Formula, System, Functional, Remark, "Log10 of the Eyring rate per bond in s⁻¹ (80 °C, 1 mol/L of etchant)"
the aqueous oxidation of the Ge-Si bond of Ge(OH)F2-SiH3 (a cluster model of SiGe) by peracetic acid, "3 further explicit waters, etchant at 1 mol/L, multistep oxidation", ωB97M-V/C-PCM//B3LYP-D4, "this method missed its lab check; the change with temperature is unreliable; B3LYP-D4 and ωB97M-V disagree, so the saddle may be misplaced; ωB97M-V's barriers for Ge and SiGe are far above those from measured etch rates", 3.1